DFT results

Q: What does LAK ΔSCF on r2SCAN geometries give for a Zn atom (neighbours O at 1.93, 1.97, 2.09 and 2.19 Å; H at 1.82 Å; nearest metal In at 2.95 Å; 1.82 Å from the defect) at interstitial H (charge -1; as H on metal; nearest metals Zn at 1.8 Å, In at 2.0 Å, In at 2.4 Å, Ga at 2.7 Å and Ga at 2.7 Å) in amorphous InGaZnO4 (cooled at 3 K/ps) (remark: not checked against measurements; a learned potential made the glass; usually not the lowest form at this charge; without the cell's charged background, about 0.2 eV higher per unit of positive charge)?
A: The Zn 2p core-level shift (CLS) from the mean Zn binding energy in the pristine film is -0.28 eV.